Calculated properties

ωB97M-V//ωB97X-D3(BJ) gives electron-impact cracking of NClBr gas to NBr⁺ + Cl + 2e⁻ (remark: not checked against measurements) a thermochemical threshold energy at 0 K of 12.56 eV.
PBE0-D3(BJ)//ωB97X-D3(BJ) gives the gas-phase ion-pair formation e⁻ + Hf(OMe)4(PH3) → Hf(OMe)3(PH3)⁺ + OCH3⁻ + e⁻ (remark: not checked against measurements) a thermochemical threshold energy at 0 K of 7.90 eV.
CCSD(T)//ωB97X-D3(BJ) predicts that the gas-phase dissociative electron attachment e⁻ + Sc(SH)3 → Sc(SH)2⁻ + SH (remark: not checked against measurements) has a thermochemical threshold energy at 0 K of 2.47 eV.
CCSD(T)//ωB97X-D3(BJ) predicts that the gas-phase dissociative electron attachment e⁻ + InEtCl → InEt + Cl⁻ (remark: not checked against measurements) has a thermochemical threshold energy at 0 K of -0.72 eV.
B2GP-PLYP-D3(BJ)//ωB97X-D3(BJ) gives the gas-phase ion-pair formation e⁻ + HI → I⁺ + H⁻ + e⁻ (remark: not checked against measurements) a thermochemical threshold energy at 0 K of 12.62 eV.
PBE0-D3(BJ)//ωB97X-D3(BJ) gives the gas-phase dissociative ionization e⁻ + Zr(CH2Ph)Cl3 → Zr(CH2Ph)Cl2⁺ (rearranged) + Cl + 2 e⁻ (remark: not checked against measurements) a thermochemical threshold energy at 0 K of 10.63 eV.
PBE0-D3(BJ)//ωB97X-D3(BJ) gives the gas-phase ion-pair formation e⁻ + GeFI2 → GeFI⁺ + I⁻ + e⁻ (remark: not checked against measurements) a thermochemical threshold energy at 0 K of 7.42 eV.
CCSD(T)//ωB97X-D3(BJ) gives the dissociative attachment process e + ZrOF → O + ZrF⁻ in the gas phase (remark: not checked against measurements) a thermochemical threshold energy at 0 K of 6.88 eV.
ωB97M-V//ωB97X-D3(BJ) gives the gas-phase ion-pair formation e⁻ + BMe(OiPr) → BMe⁺ + OiPr⁻ + e⁻ (remark: not checked against measurements) a thermochemical threshold energy at 0 K of 11.69 eV.
CCSD(T)//ωB97X-D3(BJ) predicts that the dissociative attachment process e + MoI4 → I + MoI3⁻ in the gas phase (remark: not checked against measurements; a large triples correction) has a thermochemical threshold energy at 0 K of -0.74 eV.
ωB97M-V//ωB97X-D3(BJ) gives dissociative electron attachment to gas-phase WF5(SH) yielding F⁻ and WF4(SH) (remark: not checked against measurements) a thermochemical threshold energy at 0 K of 0.72 eV.
B2GP-PLYP-D3(BJ)//ωB97X-D3(BJ) gives electron-impact cracking of FeOF2 gas to FeOF⁺ + F + 2e⁻ (remark: not checked against measurements; spin-contaminated; an electronic state is unsure; a ground state's spin is unsure) a thermochemical threshold energy at 0 K of 13.74 eV.
ωB97M-V//ωB97X-D3(BJ) predicts that the gas-phase ion-pair formation e⁻ + AlMeI2 → AlI2⁻ + CH3⁺ + e⁻ (remark: not checked against measurements) has a thermochemical threshold energy at 0 K of 10.46 eV.
PBE0-D3(BJ)//ωB97X-D3(BJ) gives the gas-phase dissociative ionization e⁻ + GaMe2(CH2SiMe3) → GaMe2⁺ + CH2SiMe3 + 2 e⁻ (remark: not checked against measurements) a thermochemical threshold energy at 0 K of 9.11 eV.
PBE0-D3(BJ)//ωB97X-D3(BJ) predicts that the gas-phase dissociative electron attachment e⁻ + AsH2(SiMe3) → AsH(SiMe3)⁻ + H (remark: not checked against measurements) has a thermochemical threshold energy at 0 K of 1.54 eV.
B2GP-PLYP-D3(BJ)//ωB97X-D3(BJ) gives electron-impact ion-pair formation from gas-phase WOBr4 giving WOBr3⁺ and Br⁻ (remark: not checked against measurements) a thermochemical threshold energy at 0 K of 6.63 eV.